Computed values

ordered In0.75Al0.25P0.5Sb0.5 (Amm2), ε_[100] = -1%, uniaxial / r²SCAN / unit-cell parameter a 4.302 angstrom / b-axis length 8.618 angstrom / lattice parameter c 12.34 angstrom / mass density 4.915 g/cm3 / mean nearest-neighbour (NN) spacing 2.568 angstrom / minimum first-shell distance around P 2.441 angstrom